Simulation summary

## hexagonal MoB2 (molybdenum diboride) (P63/mmc)
MACE-MPA-0 (machine-learned potential) results
polycrystalline shear modulus in the Voigt-Reuss-Hill approximation: 196.1 GPa
Hill-averaged Young's modulus: 493.1 GPa
C11: 605.3 GPa
C12: 171.6 GPa
C13: 215.4 GPa
C33: 637.7 GPa
lab value: MoB2 (phase not stated): Young's modulus = 569 GPa

## monoclinic ZnHg3S4 (Cm)
Stillinger-Weber (force field) results
polycrystalline shear modulus in the Voigt-Reuss-Hill approximation: 22.28 GPa
Hill-averaged Young's modulus: 60.31 GPa

## trigonal NbSi4C5 (P3m1)
MACE-MPA-0 (machine-learned potential) results
polycrystalline shear modulus in the Voigt-Reuss-Hill approximation: 103.6 GPa
Hill-averaged Young's modulus: 260.8 GPa
C11: 356.0 GPa
C12: 106.7 GPa
C13: 87.30 GPa
C33: 349.7 GPa

## monoclinic ZnSnO3 (zinc metastannate) (C2/m)
SevenNet-l3i5 (machine-learned potential) results
polycrystalline shear modulus in the Voigt-Reuss-Hill approximation: 30.65 GPa
Hill-averaged Young's modulus: 80.57 GPa
Poisson's ratio (Voigt–Reuss–Hill average): 0.314
polycrystalline longitudinal sound velocity: 4.579 km s⁻¹
shear sound speed (polycrystalline): 2.384 km s⁻¹
Debye temperature from elastic constants: 327.3 K

## tetragonal Mg4InNbO8 (I-4)
SevenNet-l3i5 (machine-learned potential) results
polycrystalline shear modulus in the Voigt-Reuss-Hill approximation: 28.73 GPa
Hill-averaged Young's modulus: 77.07 GPa
C11: 104.1 GPa
C12: 69.56 GPa
C13: 69.60 GPa
C33: 102.7 GPa

## monoclinic SnGe9 (Cm)
PET-OMAD-S (machine-learned potential) results
polycrystalline shear modulus in the Voigt-Reuss-Hill approximation: 34.44 GPa
Hill-averaged Young's modulus: 86.59 GPa
Poisson's ratio (Voigt–Reuss–Hill average): 0.257
empirically estimated Vickers hardness: 5.200 GPa
polycrystalline longitudinal sound velocity: 4.431 km s⁻¹
shear sound speed (polycrystalline): 2.533 km s⁻¹

## anatase (titanium dioxide)
GFN1-xTB (tight binding) results
polycrystalline shear modulus in the Voigt-Reuss-Hill approximation: 41.17 GPa
Hill-averaged Young's modulus: 111.4 GPa
energy per atom referenced to the P3121 structure: -49.98 meV per atom
Poisson's ratio (Voigt–Reuss–Hill average): 0.353
polycrystalline longitudinal sound velocity: 6.454 km s⁻¹
lab value: TiO2 (phase not stated): shear modulus = 112 GPa (298 K, isotropic average from single-crystal elastic constants); TiO2 (rutile, P42/mnm): Young's modulus = 283 GPa (ceramic), Poisson's ratio = 0.278, longitudinal speed of sound = 9.262 km/s (single crystal, 298 K, Hill average from single-crystal constants, ultrasonic pulse)

## tetragonal W2MoGe3Si3 (I4mm)
PET-MAD-S 1.6 (machine-learned potential) results
polycrystalline shear modulus in the Voigt-Reuss-Hill approximation: 157.5 GPa
Hill-averaged Young's modulus: 367.2 GPa
C11: 343.0 GPa
C12: 109.8 GPa
C13: 80.54 GPa
C33: 422.7 GPa

## trigonal HgCd2Te3 (P3m1)
PBEsol results
remark: doubtful
polycrystalline shear modulus in the Voigt-Reuss-Hill approximation: 11.18 GPa
Hill-averaged Young's modulus: 30.69 GPa
C11: 58.80 GPa
C12: 35.48 GPa
C13: 27.30 GPa
C33: 65.36 GPa

## monoclinic In2AlNSb2 (Cm)
SevenNet-0 (machine-learned potential) results
remark: doubtful: it relaxed to a cell whose proportions differ from the given one's by over 8%
polycrystalline shear modulus in the Voigt-Reuss-Hill approximation: 8.30 GPa
Hill-averaged Young's modulus: 23.48 GPa

## trigonal Sn4Ge2Se3Te3 (P3m1)
PET-OMat-S (machine-learned potential) results
polycrystalline shear modulus in the Voigt-Reuss-Hill approximation: 16.34 GPa
Hill-averaged Young's modulus: 41.46 GPa
C11: 63.96 GPa
C12: 19.62 GPa
C13: 21.43 GPa
C33: 31.60 GPa

## galena (lead sulfide) (Fm-3m)
PBEsol results
polycrystalline shear modulus in the Voigt-Reuss-Hill approximation: 33.21 GPa
Hill-averaged Young's modulus: 84.11 GPa
C11: 148.9 GPa
C12: 15.55 GPa
C44: 19.98 GPa
lab value: shear modulus = 34.3 GPa (isotropic-solid value), Young's modulus = 70.2 GPa (rock salt, ultrasonic sound velocity), C11 = 127 GPa (galena, single crystal, 298 K), C12 = 28.9 GPa (galena, 298 K), C44 = 24.8 GPa (300 K)